{"compound": "3C-silicon carbide", "system": "point defect Co_{C}, charge +1, Co relaxed off the site, like an interstitial beside a vacancy", "method": "r2SCAN", "Co off-site displacement Δr [angstrom]": 1.25}
{"compound": "alpha-Al2O3", "space_group": "R-3c", "system": "Co on Al's site, neutral", "method": "r2SCAN", "Co off-site displacement Δr [angstrom]": 0.08}